DFT results

r²SCAN predicts that RbNa3Li12Si4O16 (space group I4/m) (at 600 K) has a lattice thermal conductivity along the a axis of 1.6 W m-1 K-1, a b-axis lattice thermal conductivity of 1.6 W m-1 K-1 and a LTC along the c-axis of 2.0 W m-1 K-1. r²SCAN gives Sr3YbRhO6 (space group R-3c) (at 600 K) a lattice thermal conductivity along the a axis of 2.2 W m-1 K-1, a b-axis lattice thermal conductivity of 2.2 W m-1 K-1 and a LTC along the c-axis of 3.8 W m-1 K-1.